Calculated properties

a-In–Ga–Zn–O with cation ratio In:Ga:Zn = 1:1:2, O atom (neighbours Zn at 1.91 Å (which has 4 O), Zn at 2.02 Å (4 O), Zn at 2.03 Å (4 O), In at 2.19 Å (5 O)), pristine, quenched model 8 | HSE06 ΔSCF on r2SCAN geometries (remark: not checked against measurements; a learned potential made the glass) | E$_{B}$(O 1s) − ⟨E$_{B}$(O 1s, defect-free film)⟩: 0.50 eV
amorphous gallium-zinc oxide (1:1 Ga:Zn), O atom (neighbours Ga at 1.83 Å (which has 4 O), Ga at 1.85 Å (3 O), Zn at 1.99 Å (4 O); 3.44 Å from the defect) at an O vacancy holding one H (charge -1; as H on metal; the missing O was bonded to 2 Ga and 1 Zn; nearest metals Ga at 1.4 Å, Ga at 2.0 Å, Zn at 2.0 Å, Ga at 3.3 Å and Ga at 3.5 Å) | LAK ΔSCF on r2SCAN geometries (remark: not checked against measurements; a learned potential made the glass; metals trap two of the electrons; includes a lasting rearrangement of the glass; without the cell's charged background, about 0.2 eV higher per unit of positive charge) | E$_{B}$(O 1s) − ⟨E$_{B}$(O 1s, defect-free film)⟩: -0.21 eV
Si(100)-(2×1):F with F–Si–Si–F dimers, O atom (in O2Ru; bonded to Ru, and to Si of the surface) of reacted RuO4 (split into O2Ru (on Si) and 2 × O (on Si)), adsorbate coverage of 0.85 per nm² | r2SCAN ΔSCF on r2SCAN+rVV10 geometries (remark: not checked against measurements; other products may be lower; less sure, as electrons probably drifted into a level that the hole pulls down) | O 1s XPS chemical shift referenced to the O atom bonded to Ru in the free RuO$_{4}$ molecule: -2.31 eV | final-state contribution to the O 1s core-level shift relative to O bonded to Ru in gas-phase RuO$_{4}$: -2.63 eV
amorphous indium-gallium oxide (3:1 In:Ga), O atom (of a hydroxyl; neighbours Ga at 1.95 Å (which has 3 O), In at 2.16 Å (5 O); H at 1.015 Å; 1.02 Å from the defect) at interstitial H (charge -1; as a hydroxyl; nearest metals Ga at 2.3 Å, In at 2.4 Å, Ga at 2.6 Å, In at 2.6 Å and In at 3.4 Å) | HSE06 ΔSCF on r2SCAN geometries (remark: a learned potential made the glass; it may ionize in a larger cell; metals trap two of the electrons, and in HSE06 such forms are almost never as stable as charge +1; without the cell's charged background, about 0.2 eV higher per unit of positive charge) | E$_{B}$(O 1s) − ⟨E$_{B}$(O 1s, defect-free film)⟩: 0.32 eV
α-cristobalite SiO2(101) with 4.9 single silanols per nm², O atom (in C5CrO5; bonded to C; accepting an H bond from O; one of 4 alike) of the adsorbed product of the step Cr(CO)6 → Cr(CO)5* + CO, coverage 0.61 per nm² | PBEsol ΔSCF on r2SCAN+rVV10 geometries (remark: not checked against measurements; the product may have lower forms) | O 1s XPS chemical shift referenced to the O atom bonded to C in the free Cr(CO)$_{6}$ molecule: -1.09 eV
amorphous indium-zinc oxide (5:1 In:Zn), O atom (neighbours In at 2.07 Å (which has 5 O), In at 2.15 Å (6 O), In at 2.18 Å (6 O); 2.62 Å from the defect) at an O vacancy holding one H (charge -1; as H on metal; the missing O was bonded to 4 In; nearest metals In at 1.7 Å, In at 2.4 Å, In at 2.4 Å, In at 2.8 Å and Zn at 3.4 Å) | LAK ΔSCF on r2SCAN geometries (remark: not checked against measurements; a learned potential made the glass; metals trap two of the electrons, and in HSE06 such forms are almost never as stable as charge +1; without the cell's charged background, about 0.2 eV higher per unit of positive charge) | E$_{B}$(O 1s) − ⟨E$_{B}$(O 1s, defect-free film)⟩: -0.52 eV
a-SiO$_{2}$/a-InGaZnO$_{4}$ stack (model 2), O atom (bonded to 1 Zn at 1.91 Å and 2 In at 2.10 to 2.23 Å; 2.7 Å from the defect's centre; 1.5 Å into the amorphous InGaZnO4 from the interface) at Cu on Ga's site with added H (charge 0; spin moment 1 μB; 3.6 Å into the amorphous InGaZnO4 from the interface) in a stack | PBEsol ΔSCF on HSE06 geometries (remark: atoms' shifts narrowly missed their lab check; one small model of the interface; the mean of any spin-split line; a lower structure may be missing) | oxygen 1s binding energy minus its average over the interior of the amorphous InGaZnO$_{4}$ lacking the defect: -0.56 eV
orthorhombic Hf0.5Zr0.5O2(100) on amorphous SiO2, O atom (bonded to 2 Si at 1.61 to 1.62 Å with an angle of 132°; 2.2 Å from the defect's centre; 5.7 Å into the amorphous SiO2 from the other interface) at an O vacancy (charge 0; 5.8 Å into the amorphous SiO2 from the interface) in a stack | r2SCAN ΔSCF on HSE06 geometries (remark: atoms' shifts narrowly missed their lab check; one small model of the interface; the alloy is an ordered stand-in; includes this model's interface dipole) | O 1s XPS shift relative to the mean line of pristine orthorhombic Hf$_{0.5}$Zr$_{0.5}$O$_{2}$: 1.66 eV
amorphous Al$_{2}$O$_{3}$ on single-layer MoS$_{2}$, O atom (bonded to 2 Al at 1.72 to 1.74 Å with an angle of 119°; 3.1 Å from the defect's centre; 1.6 Å into the amorphous Al2O3 from the interface) at an O dangling bond (backed by two Al) (charge -1; 1.1 Å into the amorphous Al2O3 from the interface) in a stack | r2SCAN ΔSCF on HSE06+D3(BJ) geometries (remark: atoms' shifts narrowly missed their lab check; one small model of the interface; includes a wider rearrangement of the stack) | O 1s chemical shift relative to the same atom in the absence of the defect: -0.99 eV
amorphous In-Ga-Zn oxide (In:Ga:Zn = 1:3:2), O atom (neighbours Ga at 1.78 Å (which has 4 O), Zn at 1.91 Å (5 O), Zn at 1.93 Å (3 O); 2.75 Å from the defect) at an O vacancy holding one H (charge -1; as H on metal; the missing O was bonded to 2 Ga and 1 Zn; nearest metals Ga at 1.5 Å, Ga at 1.7 Å, Zn at 2.3 Å, Ga at 3.2 Å and Ga at 3.3 Å) | r2SCAN ΔSCF (remark: not checked against measurements; a learned potential made the glass; metals trap two of the electrons, and in HSE06 such forms are almost never as stable as charge +1; without the cell's charged background, about 0.2 eV higher per unit of positive charge) | E$_{B}$(O 1s) − ⟨E$_{B}$(O 1s, defect-free film)⟩: -0.47 eV
amorphous InGaZnO4 (cooled at 270 K/ps), O atom (of a hydroxyl; neighbours Ga at 1.85 Å (which has 4 O), Zn at 2.00 Å (4 O); H at 0.974 Å; 0.97 Å from the defect) at interstitial H (charge +1; as a hydroxyl; nearest metals Ga at 2.4 Å, Zn at 2.5 Å, Ga at 3.2 Å, Ga at 3.3 Å and In at 3.4 Å) | HSE06 ΔSCF on r2SCAN geometries (remark: a learned potential made the glass; without the cell's charged background, about 0.2 eV higher per unit of positive charge) | E$_{B}$(O 1s) − ⟨E$_{B}$(O 1s, defect-free film)⟩: 2.12 eV
a-HfO$_{2}$ (6.7 OH/nm²), O atom (bonded to S, and to Hf of the surface) of intact adsorbed SO2, adsorbate coverage of 0.84 per nm² | PBEsol ΔSCF on r2SCAN+rVV10 geometries (remark: not checked against measurements; one small patch, and a learned potential made the glass) | O 1s XPS chemical shift referenced to the O atom bonded to S in the free SO$_{2}$ molecule: -4.20 eV
β-Ga2O3 (C2/m), Li on Ga's site next to a vacancy of O, charge 0, on the O site with 3 Ga at 1.84 to 1.94 Å and the Ga site with 4 O at 1.84 to 1.87 Å, atom: O with 2 Ga at 1.78 to 1.85 Å and 1 Li at 1.79 Å, 1.8 Å from the defect | HSE06 ΔSCF on r2SCAN geometries (remark: such values missed their lab check) | O 1s core-level shift relative to the same site in the perfect crystal: -1.33 eV | O 1s BE shift referenced to the mean over O sites in the pristine host: -1.20 eV
amorphous In-Ga-Zn oxide (In:Ga:Zn = 5:1:6), O atom (neighbours Zn at 1.98 Å (which has 4 O), Zn at 1.98 Å (4 O), Zn at 2.07 Å (4 O), In at 2.17 Å (5 O); 2.45 Å from the defect) at an O vacancy holding one H (charge +1; as H on metal; the missing O was bonded to 2 In and 2 Zn; nearest metals In at 1.8 Å, In at 2.1 Å, Zn at 2.4 Å, Zn at 2.7 Å and Zn at 2.9 Å) | LAK ΔSCF on r2SCAN geometries (remark: not checked against measurements; a learned potential made the glass; includes a lasting rearrangement of the glass; without the cell's charged background, about 0.2 eV higher per unit of positive charge) | E$_{B}$(O 1s) − ⟨E$_{B}$(O 1s, defect-free film)⟩: 0.76 eV
HfO$_{2}$/SiO$_{2}$/(001) Si heterostructure, O atom (bonded to 2 Si at 1.65 to 1.66 Å with an angle of 142°; 5.8 Å from the defect's centre; 0.1 Å into the Si from the Si/SiO2 interface at the channel's upper face) at interstitial H (charge 0; spin moment 1 μB; 1.4 Å into the amorphous SiO2 from the Si/SiO2 interface at the channel's upper face) in a stack | HSE06 ΔSCF (remark: atoms' shifts narrowly missed their lab check; one small model of the interface; the mean of any spin-split line) | O 1s chemical shift relative to the same atom in the absence of the defect: 0.01 eV
amorphous gallium-zinc oxide (2:1 Ga:Zn), O atom (neighbours Ga at 1.81 Å (which has 4 O), Ga at 1.87 Å (4 O), Zn at 2.05 Å (5 O); 3.09 Å from the defect) at an O vacancy holding one H (charge +1; as H on metal; the missing O was bonded to 3 Ga; nearest metals Ga at 1.7 Å, Ga at 2.1 Å, Ga at 3.0 Å, Ga at 3.0 Å and Zn at 3.1 Å) | HSE06 ΔSCF on r2SCAN geometries (remark: not checked against measurements; a learned potential made the glass; without the cell's charged background, about 0.2 eV higher per unit of positive charge) | E$_{B}$(O 1s) − ⟨E$_{B}$(O 1s, defect-free film)⟩: 0.77 eV
Ge(100)-p(2×2) (clean, buckled dimers), O atom (bonded to O, and to Ge of the surface; one of 2 alike) of intact adsorbed O2, adsorbate coverage of 0.78 per nm² | HSE06 ΔSCF on r2SCAN+rVV10 geometries (remark: not checked against measurements; at best metastable, as a reacted form is lower; less sure, as electrons probably drifted into a level that the hole pulls down) | O 1s BE shift from O with 2 bonded H neighbors in H$_{2}$O vapor: -4.25 eV
a-In–Ga–Zn–O with cation ratio In:Ga:Zn = 10:1:1, hydroxyl's O at an O vacancy holding two H (charge +2) | LAK ΔSCF on r2SCAN geometries (remark: a learned potential made the glass; without the cell's charged background, about 0.2 eV higher per unit of positive charge; some sites include a lasting rearrangement of the glass) | O 1s BE shift vs. the defect-free film's O mean (average of 7 sites): 1.70 eV | O 1s binding energy minus its mean over O atoms in the defect-free film, lowest of 7 sites: 1.26 eV | O 1s binding energy minus its mean over O atoms in the defect-free film, highest of 7 sites: 1.97 eV
bare Cu(111), O atom (bonded to C and Ge, and to Cu of the surface; O-C 1.42 Å, O-Ge 2.03 Å, O-surface Cu 1.99 Å; one of 2 alike) of intact adsorbed Ge(OMe)4, coverage 1.14 per nm² | RPBE ΔSCF on r2SCAN+rVV10 geometries (remark: not checked against measurements; at best metastable, as a reacted form is lower) | core-level O 1s binding-energy shift (relative to O bonded to C and Ge in gaseous Ge(OMe)4, after adding the adsorbate-free surface's work function): -2.74 eV
Al$_{2}$O$_{3}$/As-terminated GaAs(001), O atom (bonded to 3 Al at 1.75 to 1.85 Å; 3.1 Å from the defect's centre; 1.9 Å into the amorphous Al2O3 from the interface) at an As dangling bond (backed by two Ga and one As) (charge -1; 0.7 Å into the GaAs from the interface) in a stack | HSE06 ΔSCF (remark: atoms' shifts narrowly missed their lab check; one small model of the interface) | oxygen 1s binding energy minus its average over the interior of the amorphous Al$_{2}$O$_{3}$ lacking the defect: 0.03 eV
a-In–Ga–Zn–O with cation ratio In:Ga:Zn = 4:1:1, O atom (neighbours Ga at 1.85 Å (which has 3 O), Ga at 1.85 Å (4 O), In at 2.24 Å (6 O); 2.82 Å from the defect) at interstitial H (charge -1; as H on metal; nearest metals Ga at 1.6 Å, In at 2.0 Å, In at 3.1 Å, In at 3.3 Å and In at 3.4 Å) | HSE06 ΔSCF on r2SCAN geometries (remark: not checked against measurements; a learned potential made the glass; usually not the lowest form at this charge; includes a lasting rearrangement of the glass; without the cell's charged background, about 0.2 eV higher per unit of positive charge) | E$_{B}$(O 1s) − ⟨E$_{B}$(O 1s, defect-free film)⟩: 0.70 eV
rutile germanium(IV) oxide, Ge-site Os, charge +2, atom: O with 2 Ge at 1.90 to 1.97 Å and 1 Os at 1.92 Å, 1.9 Å from the defect | r2SCAN ΔSCF (remark: such values missed their lab check; less sure, as charge may have moved towards the hole) | O 1s core-level shift relative to the perfect crystal: 0.83 eV | screening contribution to the O 1s binding-energy shift with respect to the pristine crystal: -0.83 eV
monoclinic HfO2(001) on amorphous SiO2, O atom (bonded to 4 Hf at 2.10 to 2.24 Å; 3.1 Å from the defect's centre; 2.6 Å into the monoclinic HfO2 from the interface) at an O vacancy (charge +2; 0.8 Å into the monoclinic HfO2 from the interface) in a stack | PBEsol ΔSCF on HSE06 geometries (remark: atoms' shifts narrowly missed their lab check; one small model of the interface) | O 1s chemical shift relative to the same atom in the absence of the defect: 0.80 eV | initial-state O 1s binding energy shift relative to the same atom in the defect-free structure: 0.77 eV | core-hole screening contribution to the O 1s shift with respect to the same atom in the absence of the defect: 0.03 eV
amorphous In-Ga-Zn oxide (In:Ga:Zn = 2:1:2), O atom (neighbours Ga at 1.89 Å (which has 4 O), Zn at 1.97 Å (4 O), Zn at 2.01 Å (4 O), In at 2.25 Å (6 O); 3.89 Å from the defect) at an O vacancy (charge +2; the missing O was bonded to 1 In, 1 Ga and 1 Zn; nearest metals Zn at 2.7 Å, Zn at 2.7 Å, Ga at 2.8 Å, In at 3.1 Å and Ga at 3.6 Å) | HSE06 ΔSCF on r2SCAN geometries (remark: not checked against measurements; a learned potential made the glass; includes a lasting rearrangement of the glass; without the cell's charged background, about 0.2 eV higher per unit of positive charge) | E$_{B}$(O 1s) − ⟨E$_{B}$(O 1s, defect-free film)⟩: 0.71 eV
amorphous gallium-zinc oxide (5:1 Ga:Zn), O atom (neighbours Ga at 1.93 Å (which has 5 O), Ga at 1.94 Å (4 O), Ga at 1.97 Å (3 O), Zn at 2.25 Å (6 O); 2.79 Å from the defect) at an O vacancy holding one H (charge -1; as H on metal; the missing O was bonded to 3 Ga; nearest metals Ga at 1.6 Å, Ga at 1.7 Å, Ga at 2.1 Å, Ga at 3.2 Å and Ga at 3.6 Å) | HSE06 ΔSCF on r2SCAN geometries (remark: not checked against measurements; a learned potential made the glass; metals trap two of the electrons; without the cell's charged background, about 0.2 eV higher per unit of positive charge) | E$_{B}$(O 1s) − ⟨E$_{B}$(O 1s, defect-free film)⟩: 0.22 eV
Al$_{2}$O$_{3}$ on (0001) 4H-SiC, O atom (bonded to 1 Si at 1.72 Å and 2 Al at 1.87 to 1.96 Å; 2.3 Å from the defect's centre; 0.9 Å into the amorphous Al2O3 from the interface at the Si face (0001) of 4H-SiC) at an O vacancy (charge 0; 2.9 Å into the amorphous Al2O3 from the interface at the Si face (0001) of 4H-SiC) in a stack | HSE06 ΔSCF (remark: atoms' shifts narrowly missed their lab check; one small model of the interface) | oxygen 1s binding energy minus its average over the interior of the amorphous Al$_{2}$O$_{3}$ lacking the defect: -0.07 eV
non-crystalline Al$_{2}$O$_{3}$ layer over a non-crystalline InGa$_{3}$Zn$_{2}$O$_{8}$ underlayer, O atom (bonded to 3 Al at 1.77 to 1.86 Å; 3.3 Å from the defect's centre; 2.4 Å into the amorphous Al2O3 from the interface) at an O vacancy with added 2 H (charge +2; 0.9 Å into the amorphous InGa3Zn2O8 from the interface) in a stack | r2SCAN ΔSCF on HSE06 geometries (remark: atoms' shifts narrowly missed their lab check; one small model of the interface; includes a wider rearrangement of the stack) | oxygen 1s binding energy minus its average over the interior of the amorphous Al$_{2}$O$_{3}$ lacking the defect: 1.33 eV
bare Al(111) surface, O atom (in H2O; bonded to 2 H, and to Al of the surface) of reacted H2O2 (split into H2O (on Al) and O (on Al)), adsorbate coverage of 0.91 per nm² | r2SCAN ΔSCF on r2SCAN+rVV10 geometries (remark: not checked against measurements; other products may be lower) | O 1s CLS (ref. O bonded to H and O in gaseous H$_{2}$O$_{2}$, work function of the adsorbate-free surface added): -2.08 eV | initial-state part of the O 1s shift (relative to O bonded to H and O in gaseous H2O2, after adding the adsorbate-free surface's work function): 1.13 eV | final-state (screening) part of the O 1s shift (relative to O bonded to H and O in gaseous H2O2, after adding the adsorbate-free surface's work function): -3.21 eV
bare m-ZrO$_{2}$($\bar{1}$11) surface, O atom (bonded to C) of intact adsorbed CO, adsorbate coverage of 0.75 per nm² | PBEsol ΔSCF on r2SCAN+rVV10 geometries (remark: not checked against measurements; less sure, as electrons probably drifted into a level that the hole pulls down) | O 1s XPS chemical shift referenced to the O atom bonded to C in the free CO molecule: -2.25 eV
amorphous indium-zinc oxide (1:1 In:Zn), O atom (neighbours Zn at 1.94 Å (which has 4 O), Zn at 1.98 Å (5 O), In at 2.11 Å (5 O), In at 2.21 Å (6 O)), pristine, quenched model 6 | LAK ΔSCF on r2SCAN geometries (remark: not checked against measurements; a learned potential made the glass) | E$_{B}$(O 1s) − ⟨E$_{B}$(O 1s, defect-free film)⟩: 0.22 eV
bare α-Al$_{2}$O$_{3}$ (0001) substrate, O atom (bonded to W, and to Al of the surface) of intact adsorbed WOCl4, adsorbate coverage of 0.73 per nm² | PBEsol ΔSCF on r2SCAN+rVV10 geometries (remark: not checked against measurements; partly dissociated, with a bond stretched by over 18%; at best metastable, as a reacted form is lower; a bond of the surface opens; less sure, as electrons probably drifted into a level that the hole pulls down) | O 1s XPS chemical shift referenced to the O atom bonded to W in the free WOCl$_{4}$ molecule: -1.39 eV
a-In–Ga–Zn–O with cation ratio In:Ga:Zn = 3:2:1, O atom (neighbours Ga at 1.80 Å (which has 4 O), Zn at 1.91 Å (5 O), Zn at 1.92 Å (4 O)), pristine, quenched model 5 | r2SCAN ΔSCF (remark: not checked against measurements; a learned potential made the glass) | E$_{B}$(O 1s) − ⟨E$_{B}$(O 1s, defect-free film)⟩: 0.07 eV